HISS gives the •Si≡Si3 defect near the HfSiO4/Si(001) interface (0.6 Å into the Si from interface 1, the upper (001) face of Si against HfSiO4, total charge -1, reaction: Si-H + H in a bond of the channel → bare Si + H2) (remark: one path at one site in one model; the bonds that change differ from those named; an end point may not be fully relaxed; the same calculation in HSE06 missed its lab check) an energy of the initial state relative to the neutral dangling bond alone, H2 in the gas and an electron at the conduction edge of Si of -0.07 eV, an energy of the transition state relative to the neutral dangling bond alone, H2 in the gas and an electron at the conduction edge of Si of 1.06 eV and an energy of the final state relative to the neutral dangling bond alone, H2 in the gas and an electron at the conduction edge of Si of 0.00 eV.